Simulation summary

Compound; Theory; Remark; Bond dissociation energy D_0 [eV]
the gas-phase dissociation RuI2(CO)3 → RuI(CO)3 + I; ωB97M-V//ωB97X-D3(BJ); not checked against measurements; 1.85